tetragonal GeLi2Na4S2Sb (space group I4/mmm, #139) was studied in r²SCAN, where its lowest of the three principal plasma energies equals 0.19 eV, its middle principal plasma frequency normalised by the highest equals 1, its α_sol (flat surface) equals 46 %, its daylight transmittance at a film thickness of 10 nm equals 79 %, its plasmonic FOM (−Re ε/Im ε) at 633 nm equals 1.24 and its R(633 nm) equals 58 %. Within r²SCAN+rVV10, rhombohedral N2NaO2Sc2Zr (space group R-3m, #166) is found to have a lowest of the three principal plasma energies of 0.02 eV, a middle principal plasma frequency normalised by the highest of 1, an α_sol (flat surface) of 48 %, a daylight transmittance at a film thickness of 10 nm of 97 %, a plasmonic FOM (−Re ε/Im ε) at 633 nm of 7.33 and a R(633 nm) of 79 %. hexagonal ordered Hf0.5Ti0.5N (space group P63/mmc, #194) (wavelength: 633, thickness: 10) was studied in r²SCAN, where its lowest of the three principal plasma energies equals 2.48 eV, its middle principal plasma frequency normalised by the highest equals 0.53, its photon-energy span of the optically clear window above the lowest-lying plasmon mode equals 0.00 eV, its R(633 nm) equals 66 %, its plasmonic FOM (−Re ε/Im ε) at 633 nm equals 0.73 and its L* equals 83. Within r²SCAN+rVV10, CaY4BiSe4 (space group I4/m) is found to have a lowest of the three principal plasma energies of 3.65 eV, a middle principal plasma frequency normalised by the highest of 0.73, an α_sol (flat surface) of 51 %, a daylight transmittance at a film thickness of 200 nm of 9 %, a plasmonic FOM (−Re ε/Im ε) at 555 nm of 0.00 and a R(555 nm) of 14 %. Within r²SCAN, La4Nb4W5O27 (space group P-3c1) (wavelength: 633, thickness: 10) is found to have a lowest of the three principal plasma energies of 3.65 eV, a middle principal plasma frequency normalised by the highest of 1, a photon-energy span of the optically clear window above the lowest-lying plasmon mode of 0.00 eV, a R(633 nm) of 43 %, a plasmonic FOM (−Re ε/Im ε) at 633 nm of 0.86 and a L* of 50. Within r²SCAN+rVV10, rhombohedral GeLiMg4Pd4Sb3 (space group R3m, #160) is found to have a lowest of the three principal plasma energies of 4.53 eV, a middle principal plasma frequency normalised by the highest of 1, an α_sol (flat surface) of 36 %, a daylight transmittance at a film thickness of 10 nm of 84 %, a plasmonic FOM (−Re ε/Im ε) at 633 nm of 1.60 and a R(633 nm) of 61 %. triclinic H6In5O12Sn (space group P1, #1) was studied in r²SCAN, where its lowest of the three principal plasma energies equals 2.29 eV, its middle principal plasma frequency normalised by the highest equals 0.88, its α_sol (flat surface) equals 69 %, its daylight transmittance at a film thickness of 10 nm equals 98 %, its plasmonic FOM (−Re ε/Im ε) at 633 nm equals 0.00 and its R(633 nm) equals 1 %. In4Ge4O13F (space group F-43m) was studied in r²SCAN+rVV10, where its lowest of the three principal plasma energies equals 2.46 eV, its middle principal plasma frequency normalised by the highest equals 1, its α_sol (flat surface) equals 80 %, its daylight transmittance at a film thickness of 10 nm equals 97 %, its plasmonic FOM (−Re ε/Im ε) at 633 nm equals 0.00 and its R(633 nm) equals 5 %.